First-principles data

According to r2SCAN+rVV10, a parallel bilayer of MoS2 in AbA AbA stacking (sites lettered from the bottom, anions in capitals) (remark: not checked against measurements) has a total energy referenced to the AbA BcB-stacked structure of 68.29 meV per unit cell and an interlayer separation measured between the facing planes of atoms of 3.715 Å.
At the LDA level, the on-top (AbA AbA) configuration of parallel double-layer MoSe2 (under -4% biaxial strain, stacking listed bottom to top, anions in uppercase) (remark: not checked against measurements) shows a total energy referenced to the AbA BcB-stacked structure of 60.04 meV per unit cell and an interlayer separation measured between the facing planes of atoms of 3.822 Å.
At the optB86b-vdW level, a vdW bilayer with a WSe2 lower layer and a MoSSe upper layer (inner Se, central Mo, outer S) stacked AbA CaC (registry given bottom first, anions in caps, strained to a shared lattice constant a) (remark: not checked against measurements; sensitive to the choice of valence shells) shows a total energy referenced to the AbA BcB-stacked structure of 0.38 meV per unit cell and an interlayer separation measured between the facing planes of atoms of 3.210 Å.
According to r2SCAN+rVV10, a bilayer of H-MoSTe (Te-Mo-S from the bottom) on WSe2 with its upper layer shifted 1/6 of the cell's long diagonal from AbA AbA stacking (sites lettered from the bottom, anions in capitals, strained to a common lattice, AbA BcB is at 1/3) (remark: not checked against measurements) has a total energy referenced to the AbA BcB-stacked structure of 37.62 meV per unit cell, an interlayer separation measured between the facing planes of atoms of 3.822 Å and a change in electrostatic potential from the bottom vacuum to the top vacuum of -1468.3 mV.
According to r2SCAN+rVV10, a parallel bilayer of WS2 with its upper layer shifted 5/12 of the cell's long diagonal from AbA AbA stacking (at -1% biaxial strain, sites lettered from the bottom, anions in capitals, AbA BcB is at 1/3) (remark: not checked against measurements) has a total energy referenced to the AbA BcB-stacked structure of 7.54 meV per unit cell, an interlayer separation measured between the facing planes of atoms of 3.206 Å and a change in electrostatic potential from the bottom vacuum to the top vacuum of -31.9 mV.
According to r2SCAN+rVV10, a bilayer of WSSe (Se-W-S from the bottom) on MoSSe (S-Mo-Se from the bottom) with its upper layer shifted 5/6 of the cell's long diagonal from AbA AbA stacking (sites lettered from the bottom, anions in capitals, strained to a common lattice, AbA BcB is at 1/3) (remark: not checked against measurements) has a total energy referenced to the AbA BcB-stacked structure of 38.64 meV per unit cell, an interlayer separation measured between the facing planes of atoms of 3.641 Å and a change in electrostatic potential from the bottom vacuum to the top vacuum of 51.3 mV.